Calculated properties

| Formula | Space group | Method | Energy of formation [eV per atom] | measured |
|---|---|---|---|---|
| SrLiN | P42/mmc, tetragonal | r2SCAN | -0.6 | - |
| Sn2LiSe3 | C2/m, monoclinic | r²SCAN+rVV10 | -0.7 | - |
| Cs2GeI4 | Fmm2 | r²SCAN+rVV10 | -1.2 | - |
| CuPt-ordered AlGaAs2 | - | r2SCAN | -0.5 | - |
| TaCdLiS4 | I-4, tetragonal | r2SCAN | -1.1 | - |
| InTeI | Pmmn, orthorhombic | r²SCAN+rVV10 | -0.5 | - |
| Ir2Ba3H12 | P-3m1, trigonal | r²SCAN+rVV10 | -0.7 | - |
| Zn2SrAs2 | P-3m1, trigonal | r²SCAN+rVV10 | -0.8 | - |
| Nb3YO6 | C2/m, monoclinic | r2SCAN | -2.7 | - |
| In2ZnGeO6 | R3, rhombohedral | HSE06 | -1.6 | - |
| MgAgCsTe2 | I-4m2, tetragonal | r²SCAN+rVV10 | -0.9 | - |
| NaReN2 | P63/mmc | r2SCAN | -0.5 | - |
| HgLu2S4 | Fd-3m, cubic | r2SCAN | -1.7 | - |
| ZnCaOSe | P63mc, hexagonal | r2SCAN | -2.0 | - |
| HgC2N2 | I-42d, tetragonal | r²SCAN+rVV10 | 0.6 | formation enthalpy = 62.8 kcal/mol, or 0.545 eV/atom (298 K) |
| GaMg2RbF6 | R3m, rhombohedral | r2SCAN | -3.2 | - |